Q: What does RPBE-D3//r2SCAN+rVV10 give for Hf(MeCp)2Me(OMe) adsorbed on amorphous SiO2 with 4.1 Si-CH3 per nm² (coverage 0.69 per nm², intact) (remark: not checked against measurements; one small patch, and a learned potential made the glass)?
A: The binding energy to the surface (negative if bound) is -0.76 eV.